DFT results

- BiOF(001)/SrS(100) interface: r2SCAN+rVV10 with HSE06 band edges valence band offset (BiOF relative to SrS) -2.26 eV
- FePt(100)/BP(110): r2SCAN+rVV10 with HSE06 band edges (remark: this method failed a lab check: a barrier's change between two metals on one substrate) n-type SBH 1.46 eV, p-type SBH 0.49 eV
- Pd(111)/MgWO₄(1̄11): r2SCAN+rVV10 (remark: this method failed a lab check: a work of adhesion's change between two substrates) work of separation (WoS) 0.97 J/m^2, work of adhesion W_ad (at most 2γ_metal) 0.97 J/m^2, wetting angle 119 deg
- crystalline Nb3MoC4 on amorphous HfO2 with 2 O/nm² between them: r2SCAN (remark: a learned potential made the glass; this method failed its lab check) eWF 4.995 eV
- P4/nmm WO3(001) on Fd-3m La2Sn2O7(100): r2SCAN+rVV10 work of interfacial separation 1.22 J/m^2, shortest interfacial contact distance 1.96 Å, interfacial dipole energy 0.38 eV
- Fm-3m Al(111) on R-3m Cs2O(0001): r2SCAN+rVV10 with HSE06 band edges (remark: this method failed a lab check: a barrier's change between two metals on one substrate) n-type SBH 1.65 eV, p-type SBH 0.62 eV
- As₂Te₃(201) deposited on InAs(110): r2SCAN+rVV10 work of interfacial separation 0.29 J/m^2, shortest interfacial contact distance 3.02 Å, interfacial dipole energy -0.32 eV
- YIr2 on ZnO(000-1): r2SCAN interface energy -2.95 J/m^2
- amorphous La0.7Al0.3O1.5 on GaN: r2SCAN with hybrid band edges (remark: a learned potential made the glass) valence-edge offset (hole barrier) 0.639 eV
- Bi in contact with ZnSe(110): r2SCAN interface energy 0.57 J/m^2
- P-421m BaS3(100) on C2/m AlNbO4(001): r2SCAN+rVV10 work of interfacial separation 0.51 J/m^2, shortest interfacial contact distance 2.45 Å, interfacial dipole energy 0.40 eV
- Sr₂Nb₂O₇(010)/AlInP₂(100) [zincblende (110)] interface: r2SCAN+rVV10 with HSE06 band edges valence band offset (Sr₂Nb₂O₇ relative to AlInP₂) -3.72 eV, conduction band offset (Sr₂Nb₂O₇ relative to AlInP₂) -1.85 eV